Computed values

| compound | space group | method | remark | result |
|---|---|---|---|---|
| URuAl5 | No. 123 | GAM | not the ground state | electronic density of states near the Fermi level (within about 0.2 eV) 0.959 states/eV per atom; electron spin polarization in an energy window around EF 53.70 %; largest single-site spin moment (m_max) 2.328 μB |
| Ir5Ru7 | No. 156 | LDA | - | electronic density of states near the Fermi level (within about 0.4 eV) 0.859 states/eV per atom |